First-principles data

## wurtzite aluminum nitride, Sc substituting for Al neighboring Si substituting for Al, charge 0, spin 1/2, about C1 symmetry, nucleus: Si with 4 N at 1.71 to 1.79 Å, part of the defect, 3.18 Å from the atom with the most spin
HSE results
remark: the isotropic part lacks core polarization
A$_{iso}$(²⁹Si): -35.7 MHz
²⁹Si anisotropic hyperfine parameter b (with A∥ = a + 2b): -1.77 MHz

## amorphous indium gallium oxide with an atomic In:Ga ratio of 3:1, O atom (bonded to 3 In; 2.61 Å from the defect) at an O vacancy holding one H (charge -1; as H on metal; the missing O was bonded to 2 In and 2 Ga; nearest metals Ga at 1.8 Å, In at 2.3 Å, In at 2.6 Å, Ga at 3.4 Å and Ga at 3.5 Å)
HSE06 on r2SCAN geometries results
remark: such values missed their lab check; a learned potential made the glass; the structure isn't a minimum in HSE06; it may ionize in a larger cell; metals trap two of the electrons, and in HSE06 such forms are almost never as stable as charge +1; includes a lasting rearrangement of the glass
¹⁷O quadrupole coupling constant (C_Q): 4.87 MHz

## amorphous SiO$_2$ containing 1.4 free OH per nm², reaction Si(HCOO)2* + HCOOH(g) → Si(HCOO)3* + H* (on O) at a top Si atom (originally bonded to 4 O), 1.45 nm² cell
RPBE//r2SCAN+rVV10 results
remark: not checked against measurements; a state is an ion pair, not a neutral adsorbed molecule; a state may be metastable; another Si also takes a fifth neighbour, which the equation doesn't show; one patch of a glass that a learned potential made; the site is in a strained three-membered ring; the surface is metastable, as it has a lower form
reaction energy for uptake of the ligand: 0.36 eV

## amorphous HfO$_2$ surface with 6.7 OH nm⁻², etch step *Hf + *OH + HF(g) + NH3(g) → *Hf-F + H2O(g) + NH3(g) (HF turning OH into H2O, with NH3 as the proton's relay), 1.19 nm² cell
r2SCAN+rVV10 results
remark: not checked against measurements; one patch of a glass that a learned potential made
total binding energy of the two co-adsorbed molecules before reaction (negative if bound): -1.54 eV
overall reaction energy, separated reactants to separated products: 0.38 eV
E$_{rxn}$ at the best site found, isolated reactants to isolated products: -0.75 eV

## InAs:Y (F-43m, N_Y = 5.6×10²⁰ cm⁻³, 3.12% of In sites), periodic array of neutral dopants, at the undoped r2SCAN+rVV10 lattice, no spin-orbit coupling
TASK on r2SCAN geometries results
remark: not checked against measurements
electron–dopant scattering potential (rms matrix element × cell volume) for states 0.90 Å⁻¹ apart and 1.27 eV from the band edge: 120 eV Å³

## Ti(CH$_3$) adsorbed on the Al(CH$_3$)-precovered Al-terminated Al$_3$Ti(110) surface (5.7 Al(CH$_3$)/nm²), 1.4 nm² cell
optB88-vdW//rev-vdW-DF2 results
remark: the same calculation in rev-vdW-DF2 missed its lab check on clean surfaces; the layer has a lower arrangement that the search missed; the search may have missed a lower arrangement of the layer
formation energy E$_f$ with respect to solid titanium and gaseous CH$_4$ and H$_2$: 0.13 eV
change in adsorption energy relative to the clean surface (positive = weaker binding): -0.57 eV

## bare (111)-oriented aluminum surface, ordered monolayer of the phosphonic acid C12H11O3P (R-PO(OH)2 → RPO3H* + ½ H2, R = biphenyl-4-yl), 3.63 molecules per nm², 1 per cell
rev-vdW-DF2 results
remark: not checked against measurements
WF of the uncoated surface: 4.25 eV

## zinc-blende boron nitride, S substituting for N neighboring a vacant B site, charge +1, spin 1/2, about Cs symmetry, nucleus: B with 4 N at 1.53 to 1.56 Å, 1.53 Å from the atom with the most spin, mean of 2 alike
PBEsol on HSE06 geometries results
remark: may be spin-contaminated
¹¹B Fermi contact term A$_{iso}$: -10.0 MHz
b(¹¹B) (A∥ = a + 2b): 1.42 MHz
nuclear quadrupole coupling constant of ¹¹B: -0.24 MHz
integrated spin magnetization in the atom's Voronoi volume: -0.001 electrons

## monoclinic HfO2(001) on amorphous SiO2, Si atom (bonded to 4 O at 1.58 to 1.70 Å; 1.8 Å from the defect's centre; 1.1 Å into the amorphous SiO2 from the interface) at an O vacancy (charge +2; 0.6 Å into the amorphous SiO2 from the interface) in a stack
PBEsol ΔSCF on HSE06 geometries results
remark: atoms' shifts narrowly missed their lab check; one small model of the interface; atoms move off their sites; the frozen core made Si's shifts 12% too large in test molecules
Si 2p core-level shift relative to the same atom in the defect-free structure: 1.55 eV
Si 2p chemical shift due to initial-state effects, relative to the same atom in the defect-free system: 1.51 eV
final-state (screening) contribution to the Si 2p binding energy shift relative to the same atom in the defect-free structure: 0.04 eV

## reaction CoH(PF$_3$)$_4$(g) + 4/3 O$_3$(g) → Co(s) + 4 POF$_3$(g) + 1/2 H$_2$(g)
r2SCAN+rVV10//rev-vdW-DF2 results
remark: this method missed its lab check, putting depositions too far uphill
electronic contribution to the reaction energy: -12.07 eV
reaction Gibbs energy at 200 °C with all gaseous species at partial pressures of 1 bar: -13.41 eV
reaction Gibbs energy at 300 °C with all gaseous species at partial pressures of 1 bar: -13.68 eV
reaction Gibbs energy at 400 °C with all gaseous species at partial pressures of 1 bar: -13.94 eV

## monoclinic gallium(III) oxide, Fe substituting for Ga neighboring Zn substituting for Ga, in its lowest form at each charge
DD-r2SCAN results
remark: the spin is unsure; the supercell may bias an open shell's anisotropy; not checked against measurements
dΔE_f/dε for (001) in-plane biaxial strain (positive in tension), q = +1, ε$_F$ = 0 at the VBM: 42 meV/%
strain derivative of the defect formation energy under uniaxial tension along [100], charge state +1, Fermi level at the VBM: 23 meV/%

## fluorinated α-Al$_2$O$_3$(0001) (15.3 bridging F nm⁻²), recoil ejection of O from the surface, kick 25° from the outward normal at a random open azimuth to the O atom, which has 4 O-Al bonds to the surface and lies 2.07 Å below the highest atom, 1.37 nm² cell at 0 K
r2SCAN molecular dynamics results
remark: not checked against measurements; it probably has to squeeze past another atom
critical recoil energy: 20.0 eV
threshold recoil energy normalized to the frozen-atom removal energy: 1.92

## clean GaN(10$\bar{1}$0) slab, surface Ga atom (bonded to 3 N, and to Cl of the adsorbate; 0.2 Å below the adsorbate-free surface's top heavy atom; one of 2 alike) beside reacted SiHCl3 (split into Cl2HSi (on Ga and N) and Cl (on Ga)), coverage 1.01 per nm²
HSE06 ΔSCF on r2SCAN+rVV10 geometries results
remark: its lab check passed, but had no case like this; other products may be lower
XPS chemical shift of Ga 2p3/2 from the substrate component: 0.49 eV

## TaTiN$_2$ in I4$_1$/amd, #141, Va$_{\mathrm{N}}$-mediated Sn$_{\mathrm{N}}$ diffusion, an ordered alloy
optB86b-vdW on r2SCAN geometries results
remark: the same calculation in r2SCAN missed its lab check; diffusion in real samples may be far faster
activation energy of diffusion with equilibrium vacancies, referenced to N$_2$: 3.97 eV

## isolated platinum adatom on the (111) surface of gold subjected to 1.5% tensile biaxial strain
transition-state theory on r2SCAN+rVV10 results
remark: not checked against measurements
rate constant k$_{hop}$(25 °C) per path, easiest direction: 9.5e+08 s⁻¹
rate constant k$_{hop}$(100 °C) per path, easiest direction: 4.6e+09 s⁻¹
rate constant k$_{hop}$(250 °C) per path, easiest direction: 2.7e+10 s⁻¹
rate constant k$_{hop}$(400 °C) per path, easiest direction: 7.4e+10 s⁻¹

## Rh(Me-amd)(CO)·HBr reactant complex preceding gas-phase oxidative addition to give RhH(Me-amd)Br(CO), singlet; Me-amd: N,N'-dimethylacetamidinate
ωB97X-D3(BJ) results
ΔS with respect to the free reactants at 298 K and 1 bar: -135.7 J/(mol K)
net Hirshfeld charge on the first reactant moiety: -0.19 e

## unpassivated Ge(100) reconstructed into asymmetric dimers with p(2×2) periodicity, band of the umbrella of CH3 bonded to N (4 modes per cell) at the reacting site after the step Hf(NEtMe)4 → Hf(NEtMe)3* + NEtMe*, 1.3 nm² cell
rev-vdW-DF2 results
remark: the product may have lower forms
harmonic band position averaged over modes with intensities as weights: 1383 cm^-1

## an N dangling bond (backed by three Ga) with S in place of the N near the interface of Si3N4 on the polar faces of GaN, 1.0 Å into the GaN from interface 2, the N face, (000-1), of GaN against Si3N4
HSE results
remark: one site in one model
net spin magnetic moment in charge state +1: 1 μB
distance from the S atom to its nearest bonded neighbor, Ga, in the +1 charge state: 2.226 Å
IAO-based partial atomic charge on S at total charge +1: -0.15 e
Hirshfeld spin moment of the N atom carrying the most spin, charge state +1: 0.66 μB

## Mn/MgO(100) (single adatom, bare surface)
r2SCAN+rVV10 results
nearest-neighbour distance to O at the preferred adsorption site: 2.03 Å
height above the topmost atom of the clean surface at the most stable adsorption site: 2.20 Å
Bader charge q in the most favorable site: 0.01 e
unsigned Hirshfeld spin moment of the adatom in its ground-state adsorption site: 4.93 μB

## amorphous indium zinc oxide with an atomic In:Zn ratio of 1:1, Zn atom (neighbours O at 1.92, 1.94 and 1.95 Å; H at 1.65 Å; nearest metal In at 2.90 Å; 1.65 Å from the defect) at an O vacancy holding one H (charge +1; as H on metal; the missing O was bonded to 3 In and 1 Zn; nearest metals Zn at 1.8 Å, In at 2.2 Å, In at 2.3 Å, In at 2.8 Å and In at 2.9 Å)
LAK ΔSCF on r2SCAN geometries results
remark: not checked against measurements; a learned potential made the glass; without the cell's charged background, about 0.2 eV higher per unit of positive charge
Zn 2p core-level binding energy shift relative to the Zn average in the defect-free film: 0.46 eV

## Tb-doped tetragonal (P42/nmc) ZrO$_2$ with Tb on 12.5% of cation sites and compensating vacancies on 3.12% of O sites, stress-free, one quasi-random Zr28Tb4O62 cell
HSE06 on r2SCAN+rVV10 geometries results
remark: the same calculation in r2SCAN+rVV10 missed its lab check; a more distorted form of the stress-free polar phase is lower
total energy difference with respect to the polar Pca2_1 polymorph: -43.3 meV per formula unit

## otherwise uncovered (110) surface of InP, reaction SiH3* → SiH2* + H* (decomposition of an adsorbed fragment; the group's H moves to a surface P atom that is three or more bonds from its site, and its Si atom bonds to a surface In atom that is two bonds from its site) at two bonded surface atoms (In-SiH3 and P-H), 1.47 nm² cell
RPBE//r2SCAN+rVV10 results
remark: not checked against measurements
reaction energy (ΔE$_{rxn}$): 0.66 eV
ΔE$_{rxn}$, product at the best site found: 0.40 eV

## NH2 adsorbed on Mo(321) precovered with 6.3 Br per nm², 1.11 nm² cell
r2SCAN+rVV10//rev-vdW-DF2 results
remark: the same calculation in rev-vdW-DF2 missed its lab check on clean surfaces
formation energy relative to NH$_3$(g) and H$_2$(g): -1.30 eV
change in adsorption energy relative to the clean surface (positive = weaker binding): 0.57 eV

## CO adsorbed on fluorinated bixbyite Y2O3(111), with 9.3 F per nm², coverage 0.52 per nm², intact
HSE06-D3//r2SCAN+rVV10 results
remark: not checked against measurements; one of several forms of this termination
adsorbate binding energy E$_b$ (more negative = stronger binding): -0.37 eV

## regular Si-Si bond with added H and Cl near the interface of Si4O5N2 on Si(001), 1.0 Å into the Si from interface 1
HSE results
remark: one site in one model; the defect moves or rebonds away from this site
net spin magnetic moment in charge state 0: 0.00 μB

## non-crystalline In–Ga–Zn oxide with [In]:[Ga]:[Zn] = 2:1:3, O atom (bonded to 1 In and 2 Ga; 3.72 Å from the defect) at interstitial H (charge -1; as a hydroxyl; nearest metals Ga at 2.3 Å, In at 2.7 Å, Zn at 2.7 Å, In at 2.9 Å and In at 3.0 Å)
r²SCAN results
remark: not checked against measurements; a learned potential made the glass; the structure isn't a minimum in HSE06; it may ionize in a larger cell; metals trap two of the electrons, and in HSE06 such forms are almost never as stable as charge +1; without the cell's charged background, about 0.2 eV higher per unit of positive charge; with the core hole its sign may differ
initial-state oxygen 1s core-electron binding energy minus its mean value in the film without defects: 0.17 eV
O 1s BE shift (initial state only, same atom, defective minus pristine): 0.14 eV

## hydroxylated m-ZrO$_2$($\bar{1}$11) surface at a bridging OH coverage of 4.5 nm⁻², band of the bend of OH bonded to two Zr (the higher in wavenumber of 2 such; one mode per cell) at the reacting site before the step O-H* + O-HfCl3* → (O)2HfCl2* + HCl (earlier: HfCl4 binds at O-H and loses Cl as HCl), 1.3 nm² cell
rev-vdW-DF2 results
remark: such values missed their lab check in r2SCAN+rVV10
harmonic normal-mode frequency: 792 cm^-1

## a-SiO$_2$ (low density) containing one interstitial Co atom, charge 0, mean over cells
r²SCAN results
remark: the glass is a bond-switching model
Bader net charge q$_B$ of Co at the initial site of the migration path: 0.38 e
initial-state total magnetic moment for migration: 1 μB
nearest-neighbor distance of Co in the initial state of migration: 1.75 Å
strain energy of the amorphous host at the initial state of the hop: 4.87 eV

## saddle point for Cl migration into the Si-terminated (10$\bar{1}$2) surface of NbSi$_2$, 1.0 Cl atoms/nm², between its most stable site up to 2.15 Å deep and that 2.15 to 4.3 Å deep
rev-vdW-DF2 results
remark: rough, as the saddle is mainly a motion of other atoms; the saddle leads to a state with a displaced host atom
vibrational wavenumber of Cl in the frozen host (lower of two modes normal to the path): 216 cm^-1
upper transverse-mode frequency of chlorine in the rigid-lattice approximation: 257 cm^-1

## loss of neutral ZnCl from ZnCl(NiPr$_2$)⁺ in the gas phase, leaving rearranged NiPr$_2$⁺
ωB97M-V//ωB97X-D3(BJ) results
remark: not checked against measurements
fragmentation energy at 0 K: 0.09 eV

## aqueous-phase hydrolysis of the Si–O linkage in Si(CH$_3$)(OH)$_2$-OH, a cluster mimicking a low-dielectric-constant organosilicate, with the assistance of H$_3$PO$_4$, 3 further explicit waters, etchant at 1 mol/L, associative path
r2SCAN-D4/SMD//B3LYP-D4 results
remark: this method missed its lab check
relative Gibbs energy of the pre-reactive complex (25 °C, separated reactants as zero): 9.8 kJ mol⁻¹
Gibbs free energy change for forming the intermediate adduct from the separated reactants at 25 °C: 73.7 kJ mol⁻¹
free energy at 25 °C of the transition state TS2 for Si–O cleavage with 2-fold H transfer relative to the reactants at infinite separation: 71.4 kJ mol⁻¹
ΔG of the product complex vs. separated reactants (25 °C): 10.4 kJ mol⁻¹

## additional N atom in a-Ta$_{50}$Si$_{20}$N$_{30}$, in one cell, at the most stable site, with nearby atoms Ta 2.08, Ta 2.09, Ta 2.12, Ta 2.14, Ta 2.15 Å away, without zero-point energy
PBEsol on rescaled r2SCAN geometries results
remark: not checked against measurements; a learned potential made the glass
energy change per atom on dissolving from N$_2$ gas into the most stable site: -1.81 eV